First-principles data

a-InGaO (In:Ga = 1:1), O atom (neighbours Ga at 1.85 Å (which has 5 O), Ga at 2.02 Å (5 O), In at 2.19 Å (6 O), In at 2.31 Å (6 O)), defect-free, quenched sample 8 by HSE06 ΔSCF on r2SCAN geometries (remark: not checked against measurements; a learned potential made the glass) → EB(O 1s) − ⟨EB(O 1s, defect-free film)⟩ -0.01 eV
SiO₂/Si(001) (model 2), O atom (bonded to 2 Si at 1.61 Å with an angle of 128°; 2.3 Å from the defect's centre; 0.1 Å into the amorphous SiO2 from the interface) at a regular Si-Si bond with added Cl (charge 0; spin moment 1 μB; 1.0 Å into the Si from the interface) in a stack by HSE06 ΔSCF (remark: atoms' shifts narrowly missed their lab check; one small model of the interface; the mean of any spin-split line; the named bond stays whole, and another breaks) → O 1s core-level shift relative to the same atom in the defect-free structure 0.22 eV
amorphous SiO₂ capped with amorphous Al₂O₃, O atom (bonded to 1 Si at 1.61 Å and 1 Al at 1.75 Å with an angle of 118°; 2.4 Å from the defect's centre; 0.4 Å into the amorphous SiO2 from the interface) at an O vacancy with added H (charge -1; 1.4 Å into the amorphous Al2O3 from the interface) in a stack by r2SCAN ΔSCF on HSE06 geometries (remark: atoms' shifts narrowly missed their lab check; one small model of the interface; includes a wider rearrangement of the stack; includes this model's interface dipole) → ΔBE(O 1s) vs. the interior mean of defect-free amorphous Al₂O₃ -0.20 eV
HfO₂/SiO₂/strained-Si₀.₅Ge₀.₅(001) stack (Si in-plane lattice parameter), O atom (bonded to 2 Si at 1.61 to 1.70 Å with an angle of 161°; 1.7 Å from the defect's centre; at the Si0.5Ge0.5/SiO2 interface at the channel's lower face) at a Si dangling bond (backed by one Ge, one O and one Si) (charge -1; at the Si0.5Ge0.5/SiO2 interface at the channel's lower face) in a stack by PBEsol ΔSCF on HSE06 geometries (remark: atoms' shifts narrowly missed their lab check; one small model of the interface; the alloy is an ordered stand-in) → O 1s BE shift vs. the mean BE inside defect-free a-SiO₂ on the channel's top surface -2.07 eV, O 1s shift, initial-state part, relative to the mean line inside the defect-free amorphous SiO₂ on the upper face of the channel -0.80 eV, final-state (screening) part of the O 1s shift relative to the mean line inside the amorphous SiO₂ on the channel's upper face without the defect -1.27 eV
bare (010) face of beta-Ga₂O₃, O atom (bonded to H and C, and to Ga of the surface; donating an H bond to O) of intact adsorbed MeOH, coverage 0.73 per nm² by PBEsol ΔSCF on r2SCAN+rVV10 geometries (remark: not checked against measurements; the surface is metastable, as it has a lower form) → O 1s core-level shift relative to O bonded to H and C in gas-phase methanol -0.16 eV
amorphous phase of In-Ga-Zn-O with 10:1:1 cation stoichiometry, O atom (neighbours Zn at 1.92 Å (which has 4 O), In at 2.05 Å (5 O), In at 2.15 Å (6 O); 3.11 Å from the defect) at an O vacancy holding two H (charge 0; as two H on metals; the missing O was bonded to 2 Ga and 1 Zn; nearest metals Ga at 1.6 Å, Ga at 2.1 Å, Zn at 2.1 Å, Ga at 3.2 Å and In at 3.5 Å) by r2SCAN ΔSCF (remark: not checked against measurements; a learned potential made the glass; includes a lasting rearrangement of the glass) → EB(O 1s) − ⟨EB(O 1s, defect-free film)⟩ -0.29 eV
amorphous phase of In-Ga-Zn-O with 1:4:1 cation stoichiometry, O atom (neighbours Zn at 1.95 Å (which has 5 O), Zn at 1.97 Å (4 O), Zn at 2.09 Å (4 O), In at 2.12 Å (5 O)), defect-free, quenched sample 4 by HSE06 ΔSCF on r2SCAN geometries (remark: not checked against measurements; a learned potential made the glass) → EB(O 1s) − ⟨EB(O 1s, defect-free film)⟩ -0.45 eV
a-GaZnO (Ga:Zn = 5:1), O atom (neighbours Ga at 1.87 Å (which has 4 O), Ga at 1.89 Å (4 O), Ga at 2.03 Å (5 O), Zn at 2.49 Å (5 O)), defect-free, quenched sample 8 by HSE06 ΔSCF on r2SCAN geometries (remark: not checked against measurements; a learned potential made the glass) → EB(O 1s) − ⟨EB(O 1s, defect-free film)⟩ 0.04 eV
a-GaZnO (Ga:Zn = 2:1), O atom (neighbours Ga at 1.88 Å (which has 4 O), Ga at 1.90 Å (4 O), Ga at 1.92 Å (5 O)), defect-free, quenched sample 6 by r2SCAN ΔSCF (remark: not checked against measurements; a learned potential made the glass) → EB(O 1s) − ⟨EB(O 1s, defect-free film)⟩ 0.57 eV
amorphous Ga-Zn oxide (Ga:Zn = 1:1), O atom (neighbours Ga at 1.87 Å (which has 4 O), Ga at 1.88 Å (2 O), Zn at 1.93 Å (4 O); 2.73 Å from the defect) at an O vacancy holding one H (charge -1; as H on metal; the missing O was bonded to 2 Ga and 2 Zn; nearest metals Ga at 1.1 Å, Ga at 1.7 Å, Zn at 2.3 Å, Zn at 2.4 Å and Zn at 3.5 Å) by LAK ΔSCF on r2SCAN geometries (remark: not checked against measurements; a learned potential made the glass; metals trap two of the electrons; without the cell's charged background, about 0.2 eV higher per unit of positive charge) → EB(O 1s) − ⟨EB(O 1s, defect-free film)⟩ -0.12 eV
amorphous phase of In-Ga-Zn-O with 2:1:2 cation stoichiometry, O atom (of those within 4 Å) whose 1s level changes most at interstitial H (charge -1) by LAK ΔSCF on r2SCAN geometries (remark: not checked against measurements; a learned potential made the glass; without the cell's charged background, about 0.2 eV higher per unit of positive charge; some sites aren't minima in HSE06; some sites include a lasting rearrangement of the glass; most sites probably have a lower form) → average O 1s chemical shift from the mean oxygen binding energy in the defect-free film (28 sites) -0.41 eV, lowest of 28 site-resolved oxygen 1s binding-energy shifts, with the oxygen mean in the defect-free film taken as zero -0.86 eV, shift in O 1s core-electron binding energy (ΔCEBE) from the O average of the film without defects, maximum of 28 sites 0.89 eV, O 1s core-level shift (CLS) from the mean O 1s binding energy of the defect-free film, averaged over the 3 sites with 2 In and 2 Zn nearest neighbours -0.44 eV, O 1s core-level shift (CLS) averaged over the 4 sites with 3 In as bonded neighbours and referenced to the mean O binding energy in the defect-free film -0.70 eV, mean O 1s binding energy of the 5 sites bound to 1 In, 1 Ga and 1 Zn minus that of all O atoms in the defect-free film -0.78 eV
amorphous SiO2 on amorphous InGaZnO4 (model 2), O atom (bonded to 1 Zn at 2.03 Å and 2 In at 2.09 to 2.10 Å; 2.6 Å from the defect's centre; 3.1 Å into the amorphous InGaZnO4 from the interface) at a Ga vacancy with added H (charge 0; 1.3 Å into the amorphous InGaZnO4 from the interface) in a stack by HSE06 ΔSCF (remark: atoms' shifts narrowly missed their lab check; one small model of the interface; includes a wider rearrangement of the stack; atoms move off their sites) → ΔBE(O 1s) vs. the interior mean of defect-free amorphous InGaZnO₄ -0.65 eV
La₂O₃(0001) (hexagonal, hydroxylated, 10.0 OH/nm²), surface O atom (bonded to H and 2 La, and to Al of the adsorbate; donating an H bond to O; 0.1 Å above the adsorbate-free surface's top heavy atom) beside the adsorbed product of the step O-H* + AlMe2(OiPr) → O-AlMe(OiPr)* + CH4, coverage 0.83 per nm² by HSE06 ΔSCF on r2SCAN+rVV10 geometries (remark: its lab check passed, but had no case like this; one of several forms of this termination; the surface is metastable, as it has a lower form; the substrate's O line converged slowly; the product may have lower forms; a little less sure, as it converged slowly) → oxygen 1s core-electron binding energy shift (ΔCEBE) from the same level in the substrate 3.13 eV
amorphous Al₂O₃ capped with amorphous ZrO₂, O atom (bonded to 3 Al at 1.80 to 1.85 Å; 4.0 Å from the defect's centre; 2.8 Å into the amorphous Al2O3 from the interface) at an O vacancy (charge +2; 0.5 Å into the amorphous Al2O3 from the interface) in a stack by r2SCAN ΔSCF on HSE06 geometries (remark: atoms' shifts narrowly missed their lab check; one small model of the interface; includes a wider rearrangement of the stack; includes this model's interface dipole; not converged with the cell's size) → ΔBE(O 1s) vs. the interior mean of defect-free amorphous ZrO₂ 1.23 eV
amorphous In-Ga-Zn oxide (In:Ga:Zn = 1:3:6), O atom (neighbours Ga at 1.84 Å (which has 4 O), Zn at 1.96 Å (3 O), Zn at 2.09 Å (5 O), Zn at 2.23 Å (4 O); 2.83 Å from the defect) at an O vacancy holding one H (charge +1; as H on metal; the missing O was bonded to 1 Ga and 3 Zn; nearest metals Ga at 1.8 Å, Zn at 2.0 Å, Zn at 2.3 Å, Zn at 2.8 Å and Ga at 3.4 Å) by HSE06 ΔSCF on r2SCAN geometries (remark: not checked against measurements; a learned potential made the glass; without the cell's charged background, about 0.2 eV higher per unit of positive charge) → EB(O 1s) − ⟨EB(O 1s, defect-free film)⟩ 0.01 eV
sandwich of non-crystalline SiO₂ between molybdenum (110) slabs enriched in oxygen by 1.8 atoms per nm², O atom (bonded to 2 Si at 1.62 Å and 1 La at 2.91 Å; bonded to the added La; 3.8 Å into the amorphous SiO2 from the electrode's outer plane) at La on Mo's site (1.6 Å into the amorphous SiO2 from the electrode's outer plane) in a stack by r2SCAN ΔSCF (remark: atoms' shifts narrowly missed their lab check; one small model of the interface; the stack has a lower, rebuilt form; includes a wider rearrangement of the stack; atoms move off their sites; the shift's zero is unsure by a few tenths of an eV) → ΔBE(O 1s) vs. the defect-free a-SiO₂ average at 3–5.5 Å from the metal 0.68 eV
amorphous HfO2 on amorphous InGaZn4O7, O atom (bonded to 1 O at 1.44 Å and 2 Hf at 2.23 to 2.25 Å; 2.8 Å from the defect's centre; 1.2 Å into the amorphous HfO2 from the interface) at In on Hf's site (charge +1; 0.6 Å into the amorphous HfO2 from the interface) in a stack by r2SCAN ΔSCF on HSE06 geometries (remark: atoms' shifts narrowly missed their lab check; one small model of the interface; includes a wider rearrangement of the stack) → O 1s core-level shift relative to the same atom in the defect-free structure 1.97 eV
monolayer WS₂ capped with amorphous HfO₂, O atom (bonded to 2 Hf at 1.94 to 1.99 Å with an angle of 107°; 2.5 Å from the defect's centre; 1.1 Å into the amorphous HfO2 from the interface) at an O vacancy (charge 0; 3.2 Å into the amorphous HfO2 from the interface) in a stack by PBEsol ΔSCF on HSE06+D3(BJ) geometries (remark: atoms' shifts narrowly missed their lab check; one small model of the interface) → O 1s core-level shift relative to the same atom in the defect-free structure 0.02 eV, contribution of initial-state effects to the oxygen 1s XPS shift compared with the same atom without the defect 0.15 eV, contribution of final-state screening to the oxygen 1s XPS shift compared with the same atom without the defect -0.13 eV
a-GaZnO (Ga:Zn = 1:2), O atom (of a hydroxyl; neighbours Zn at 2.00 Å (which has 4 O), Zn at 2.06 Å (4 O), Ga at 2.12 Å (3 O); H at 0.996 Å; 1.0 Å from the defect) at interstitial H (charge -1; as a hydroxyl; nearest metals Zn at 2.5 Å, Ga at 2.5 Å, Zn at 2.6 Å, Ga at 2.7 Å and Zn at 2.8 Å) by HSE06 ΔSCF on r2SCAN geometries (remark: a learned potential made the glass; it may ionize in a larger cell; metals trap two of the electrons, and in HSE06 such forms are almost never as stable as charge +1; without the cell's charged background, about 0.2 eV higher per unit of positive charge) → EB(O 1s) − ⟨EB(O 1s, defect-free film)⟩ 0.89 eV
zinc blende InP (space group F-43m), Be atom occupying an In lattice site complexed with an O atom occupying a P lattice site, charge +2, atom: O with 1 Be at 1.50 Å and 1 P at 1.61 Å, part of the defect by r2SCAN ΔSCF (remark: such values missed their lab check; one k-point can split like atoms by about 0.3 eV) → O 1s XPS chemical shift vs. O on the P site (q = +1) 0.80 eV, initial-state contribution to the O 1s core-level shift relative to substitutional O on the P site in charge state +1 -0.66 eV, O 1s XPS shift due to final-state effects (referenced to oxygen substituting for phosphorus in the +1 charge state) 1.46 eV
a-InGaO (In:Ga = 1:5), O atom (neighbours Ga at 1.93 Å (which has 5 O), In at 2.02 Å (4 O), In at 2.11 Å (5 O); 3.42 Å from the defect) at interstitial H (charge -1; as H on metal; nearest metals In at 1.8 Å, In at 2.0 Å, Ga at 2.8 Å, Ga at 2.8 Å and In at 3.2 Å) by HSE06 ΔSCF on r2SCAN geometries (remark: not checked against measurements; a learned potential made the glass; usually not the lowest form at this charge; includes a lasting rearrangement of the glass; without the cell's charged background, about 0.2 eV higher per unit of positive charge) → EB(O 1s) − ⟨EB(O 1s, defect-free film)⟩ -0.58 eV
HfO₂ (monoclinic, (001) orientation) between TiN(111) electrode layers, O atom (bonded to 3 Hf at 2.01 to 2.12 Å; 2.4 Å from the defect's centre; 3.2 Å into the monoclinic HfO2(001) from the electrode's outer plane) at interstitial H (0.9 Å outside the electrode's outer plane) in a stack by r2SCAN ΔSCF (remark: atoms' shifts narrowly missed their lab check; one small model of the interface; the shift's zero is unsure by a few tenths of an eV) → BE(O 1s) − mean BE(O 1s in defect-free monoclinic HfO₂(001), 3–5.5 Å from the metal) -0.20 eV
amorphous Ga-Zn oxide (Ga:Zn = 1:5), O atom (of a hydroxyl; neighbours Ga at 1.90 Å (which has 4 O), Zn at 2.19 Å (4 O), Zn at 2.41 Å (4 O); H at 0.991 Å; 0.99 Å from the defect) at interstitial H (charge +1; as a hydroxyl; nearest metals Zn at 2.4 Å, Ga at 2.5 Å, Zn at 2.6 Å, Zn at 2.6 Å and Zn at 2.8 Å) by r2SCAN ΔSCF (remark: a learned potential made the glass; includes a lasting rearrangement of the glass; without the cell's charged background, about 0.2 eV higher per unit of positive charge) → EB(O 1s) − ⟨EB(O 1s, defect-free film)⟩ 1.79 eV
monoclinic HfO₂(001) slab confined between the (001) faces of two TaN electrodes, O atom (bonded to 4 Hf at 2.12 to 2.21 Å; 2.6 Å from the defect's centre; 4.6 Å into the monoclinic HfO2(001) from the electrode's outer plane) at an O vacancy (2.0 Å into the monoclinic HfO2(001) from the electrode's outer plane) in a stack by LAK ΔSCF on r2SCAN geometries (remark: atoms' shifts narrowly missed their lab check; one small model of the interface; the stack has a lower, rebuilt form; atoms move off their sites; the shift's zero is unsure by a few tenths of an eV) → BE(O 1s) − mean BE(O 1s in defect-free monoclinic HfO₂(001), 3–5.5 Å from the metal) 0.62 eV
m-HfO₂, Y atom occupying a Hf lattice site complexed with a missing O atom, charge -1, on the O site with 3 Hf at 2.04 to 2.14 Å, atom: O with 2 Hf at 1.99 to 2.09 Å and 1 Y at 2.16 Å, 2.2 Å from the defect by r2SCAN ΔSCF (remark: such values missed their lab check) → O 1s BE shift referenced to the same crystallographic site in the pristine host -0.60 eV, O 1s BE shift referenced to the mean over O sites in the pristine host -0.84 eV, O 1s BE shift due to initial-state effects, relative to the same lattice site in the pristine bulk -0.60 eV, core-hole screening component of the oxygen 1s XPS chemical shift vs. the same crystallographic site in the defect-free crystal 0.00 eV
amorphous HfO2 between Ti3AlC(001) electrodes, O atom (bonded to 4 Hf at 2.09 to 2.49 Å; 3.9 Å from the defect's centre; 4.2 Å into the amorphous HfO2 from the electrode's outer plane) at interstitial O (1.2 Å outside the electrode's outer plane) in a stack by LAK ΔSCF on r2SCAN geometries (remark: atoms' shifts narrowly missed their lab check; one small model of the interface; includes a wider rearrangement of the stack; the stack's own moments are left out) → O 1s core-level shift relative to the same atom in the defect-free structure 0.48 eV
silanol-terminated SiO₂ (α-cristobalite, (101) face) with 4.9 single ≡Si–OH sites per nm², O atom (in ClHO2V; bonded to V) of the adsorbed product of the step O-VOCl2* + H2O → O-VOCl(OH)* + HCl (earlier: VOCl3 binds at O-H and loses Cl as HCl), coverage 0.61 per nm² by PBEsol ΔSCF on r2SCAN+rVV10 geometries (remark: not checked against measurements; the product may have lower forms) → ΔBE(O 1s) vs. O bonded to V in VOCl₃(g) -1.31 eV
bare (111)-oriented palladium surface, O atom (bonded to 3 Pd of the surface) of adsorbed atomic O, coverage 0.95 per nm² by PBEsol ΔSCF on r2SCAN+rVV10 geometries (remark: not checked against measurements) → O 1s BE shift from O with 2 bonded H neighbors in H₂O vapor (WF of the adsorbate-free surface added) -4.68 eV
corundum (Al₂O₃), Ga atom occupying an Al lattice site complexed with a missing O atom, charge -2, atom: O with 3 Al at 1.82 to 1.90 Å and 1 Ga at 2.15 Å, 1.9 Å from the defect by PBEsol ΔSCF on r2SCAN geometries (remark: such values missed their lab check) → O 1s core-level binding energy shift from the defect-free crystal -1.39 eV
amorphous InGaZnO₄ quenched at 3 K/ps, O atom (neighbours Ga at 1.81 Å (which has 5 O), Ga at 1.83 Å (3 O), In at 2.17 Å (5 O); 3.46 Å from the defect) at an O vacancy holding one H (charge -1; as H on metal; the missing O was bonded to 3 Ga; nearest metals Ga at 1.7 Å, Ga at 2.0 Å, Ga at 2.2 Å, Ga at 3.0 Å and Zn at 3.3 Å) by r2SCAN ΔSCF (remark: not checked against measurements; a learned potential made the glass; metals trap two of the electrons, and in HSE06 such forms are almost never as stable as charge +1; without the cell's charged background, about 0.2 eV higher per unit of positive charge) → EB(O 1s) − ⟨EB(O 1s, defect-free film)⟩ -0.16 eV
monolayer WSe₂ capped with amorphous HfO₂, O atom (bonded to 1 H at 0.96 Å and 2 Hf at 2.13 to 2.14 Å; 3.3 Å from the defect's centre; 1.5 Å into the amorphous HfO2 from the interface) at interstitial H (charge +1; 1.7 Å into the amorphous HfO2 from the interface) in a stack by r2SCAN ΔSCF on HSE06+D3(BJ) geometries (remark: atoms' shifts narrowly missed their lab check; one small model of the interface; includes a wider rearrangement of the stack) → O 1s core-level shift relative to the same atom in the defect-free structure 0.32 eV
ZrSiO4 (space group I41/amd), N on O's site next to P on Si's site, charge 0, atom: O with 1 P at 1.57 Å and 2 Zr at 2.21 to 2.31 Å, 1.6 Å from the defect by r2SCAN ΔSCF (remark: such values missed their lab check) → O 1s core-level binding energy shift from the defect-free crystal 0.63 eV, O 1s initial-state CLS vs. defect-free bulk 0.62 eV, final-state contribution to the O 1s core-level shift relative to the perfect crystal 0.01 eV